First-principles data

1. KLiHgTe2 in I-4m2: PET-OMAD-S (machine-learned potential) lowest optical phonon at the zone centre (negative if imaginary) 47.42 cm⁻¹
2. RuIn3 in P42/mnm: PET-OMAD-S+D3(BJ) (machine-learned potential) lowest optical phonon at the zone centre (negative if imaginary) 47.49 cm⁻¹